First-principles data

a-Ta-Hf-Si-O (cation ratio Ta:Hf:Si = 54:28:18)
functional: r²SCAN+rVV10
remark: a learned potential made the glass
ρ: 6.924 g cm⁻³
tensile modulus: 91.0 GPa
average cation coordination number: 5.41
average bond length: 1.953 Å
formation energy per atom: -3.17 eV per atom

amorphous germanium-antimony-selenium (31 at.% Ge, 24 at.% Sb and 45 at.% Se)
functional: r²SCAN+rVV10
remark: a learned potential made the glass
ρ: 5.041 g cm⁻³
tensile modulus: 26.3 GPa
mean coordination number ⟨r⟩: 2.91
average bond length: 2.570 Å
formation energy per atom: -0.0950 eV per atom

amorphous cobalt-silicon-boron (58 at.% Co, 14 at.% Si and 28 at.% B)
functional: r2SCAN
remark: a learned potential made the glass
ρ: 7.375 g cm⁻³
mean coordination number ⟨r⟩: 11.5
average bond length: 2.340 Å
formation energy per atom: -0.106 eV per atom

Ta4Cu metallic glass
functional: r2SCAN
remark: a learned potential made the glass
ρ: 15.19 g cm⁻³
mean coordination number ⟨r⟩: 12.6
average bond length: 2.910 Å
formation energy per atom: 0.172 eV per atom